DFT results

Rb3YAc2S6 in C2/m
functional: r2SCAN+rVV10
electron density-of-states effective mass: 1.2 m₀
effective conduction band density of states (300 K): 3.1e+19 per cm³
energy difference between the first and second conduction bands: 0.38 eV
effective hole mass: 2.2 m₀
density-of-states mass m_d* for holes: 3.3 m₀
effective density of states in the valence band at 300 K: 1.5e+20 per cm³

rhombohedral K4NdAc3S8 in No. 166
functional: r2SCAN+rVV10
electron density-of-states effective mass: 0.67 m₀
effective conduction band density of states (300 K): 1.4e+19 per cm³
energy difference between the first and second conduction bands: 0.07 eV
effective hole mass: 2.2 m₀
density-of-states mass m_d* for holes: 3.5 m₀
effective density of states in the valence band at 300 K: 1.6e+20 per cm³

monoclinic ZnV3(P2O7)2 in No. 14
functional: r2SCAN+U
electron density-of-states effective mass: 0.70 m₀
effective conduction band density of states (300 K): 1.5e+19 per cm³
energy distance to the next-lowest conduction band with the same spin orientation: 0.33 eV
density-of-states mass m_d* for holes: 15 m₀
effective density of states in the valence band at 300 K: 1.4e+21 per cm³
splitting between the top valence band and the next same-spin band: 0.00 eV

orthorhombic Al4SnS7 in No. 31
functional: r2SCAN meta-GGA
electron density-of-states effective mass: 2.7 m₀
effective conduction band density of states (300 K): 1.1e+20 per cm³
energy difference between the first and second conduction bands: 0.00 eV
effective hole mass: 2.7 m₀
density-of-states mass m_d* for holes: 5.3 m₀
effective density of states in the valence band at 300 K: 3.1e+20 per cm³

monoclinic Na3Tm2BiS6 in No. 12
functional: r2SCAN meta-GGA
electron density-of-states effective mass: 1.2 m₀
effective conduction band density of states (300 K): 3.2e+19 per cm³
energy difference between the first and second conduction bands: 0.24 eV
effective hole mass: 1.4 m₀
density-of-states mass m_d* for holes: 5.4 m₀
effective density of states in the valence band at 300 K: 3.1e+20 per cm³

cubic SrZrF6 in No. 225
functional: r2SCAN meta-GGA
electron density-of-states effective mass: 14 m₀
effective conduction band density of states (300 K): 1.4e+21 per cm³
energy difference between the first and second conduction bands: 0.00 eV
effective hole mass: 8.1 m₀
density-of-states mass m_d* for holes: 25 m₀
effective density of states in the valence band at 300 K: 3.2e+21 per cm³

orthorhombic CsAmNb2O7 in No. 26
functional: r2SCAN meta-GGA
electron density-of-states effective mass: 6.8 m₀
effective conduction band density of states (300 K): 4.5e+20 per cm³
energy distance to the next-lowest conduction band with the same spin orientation: 0.00 eV
energy offset to the CBM of the other spin channel: 0.51 eV
effective hole mass: 7.2 m₀
density-of-states mass m_d* for holes: 4.7 m₀

tetragonal FeGeSbO6 in No. 102
functional: r2SCAN+U
electron density-of-states effective mass: 9.3 m₀
effective conduction band density of states (300 K): 7.1e+20 per cm³
energy distance to the next-lowest conduction band with the same spin orientation: 0.03 eV
effective hole mass: 1.7 m₀
density-of-states mass m_d* for holes: 1.6 m₀
effective density of states in the valence band at 300 K: 5e+19 per cm³

monoclinic BaAgAuGeS4 in No. 5
functional: r2SCAN+rVV10
electron density-of-states effective mass: 0.66 m₀
effective conduction band density of states (300 K): 1.3e+19 per cm³
energy difference between the first and second conduction bands: 1.41 eV
effective hole mass: 0.45 m₀
density-of-states mass m_d* for holes: 0.46 m₀
effective density of states in the valence band at 300 K: 7.8e+18 per cm³

rhombohedral Rb3Bi3NpS8 in No. 166
functional: r2SCAN+rVV10
electron density-of-states effective mass: 12 m₀
effective conduction band density of states (300 K): 1.1e+21 per cm³
energy distance to the next-lowest conduction band with the same spin orientation: 0.00 eV
effective hole mass: 1.7 m₀
density-of-states mass m_d* for holes: 1.8 m₀
effective density of states in the valence band at 300 K: 6e+19 per cm³

YCu2ScO4 in P-3m1
functional: r2SCAN meta-GGA
electron density-of-states effective mass: 2.4 m₀
effective conduction band density of states (300 K): 9.4e+19 per cm³
energy difference between the first and second conduction bands: 0.55 eV
effective hole mass: 3.4 m₀
density-of-states mass m_d* for holes: 16 m₀
effective density of states in the valence band at 300 K: 1.5e+21 per cm³

monoclinic Ho(SO4)(OH) in No. 14
functional: r2SCAN meta-GGA
electron density-of-states effective mass: 1.4 m₀
effective conduction band density of states (300 K): 4.1e+19 per cm³
energy difference between the first and second conduction bands: 0.07 eV
effective hole mass: 7.8 m₀
density-of-states mass m_d* for holes: 6.1 m₀
effective density of states in the valence band at 300 K: 3.8e+20 per cm³